First-principles data

DFT-PBEsol gives La2Pd2Ag in Cmmm (-3% biaxial strain in the (001) plane, other dimensions held) a density of states within about 0.2 eV of the Fermi level of 0.676 states/eV per atom, an energy relative to the unstrained cell of 25.07 meV/atom and a mean in-plane stress, positive in tension of -6.056 GPa.

rev-vdW-DF2 predicts that W2TaSe6 in Cm, monoclinic (fixed W2VSe6 cell) has a density of states within about 0.2 eV of the Fermi level of 0.410 states/eV per atom.

DFT-PBEsol predicts that B1 ScN ((110) biaxial strain, ε = -0.75%) has a density of states within about 0.2 eV of the Fermi level of 0.031 states/eV per atom, an energy relative to the unstrained cell of 1.951 meV/atom and a mean in-plane stress, positive in tension of -3.781 GPa.

DFT-HSE06 predicts that Zr2AuNiCu2In2 in P-4m2, tetragonal has a density of states within about 0.2 eV of the Fermi level of 0.196 states/eV per atom.

DFT (LDA) predicts that PuCo3C in Pm-3m, cubic has a density of states within about 0.2 eV of the Fermi level of 2.521 states/eV per atom, a spin polarisation near the Fermi level of 84.84 % and a largest spin moment on one atom of 4.181 μB.

HSE12s predicts that Ti5Ni3 in Im-3m, cubic has a density of states within about 0.2 eV of the Fermi level of 1.242 states/eV per atom.

DFT-HSE06 gives Zr2NbGe2 in P4/mbm, tetragonal a density of states within about 0.2 eV of the Fermi level of 0.357 states/eV per atom.

DFT-PBEsol predicts that Co3FeNi4 in Cm, monoclinic has a density of states within about 0.2 eV of the Fermi level of 1.082 states/eV per atom, a spin polarisation near the Fermi level of -68.57 % and a largest spin moment on one atom of 2.535 μB.